crystal; symmetry; system; theory; remark; surface energy [J/m2]
NbO₄Ti; Cmmm, No. 65; (100) facet, thickness t = 13.2 Å; PBEsol; -; 0.74
Al4P2AsSb; R3m; (11-20) surface, 8.1 Å film; PET-OMat-S (machine-learned potential); -; 0.62
AlMn₃Zn₂; P4/mmm, No. 123; (110) facet, thickness t = 7.8 Å; AM05; doubtful: it includes the strain energy of another functional's geometry; 2.31
CaC2-I; I4/mmm; (110) surface, 10.8 Å film; LAK; doubtful: it includes the strain energy of another functional's geometry; 0.47
layered LiCoO2; R-3m; (11-20) surface, 5.7 Å film; PBE; -; 2.02
AgCuS; Cmcm, No. 63; (100) facet, thickness t = 7.8 Å; PBEsol; -; 0.30
CrLiSSe; R3m, No. 160; (11-20) facet, thickness t = 3.6 Å; AM05; doubtful: it includes the strain energy of another functional's geometry; 0.49
ordered In₀.₇₅Al₀.₂₅As; Cm, No. 8; (010) facet, thickness t = 6.3 Å; LDA; -; 0.73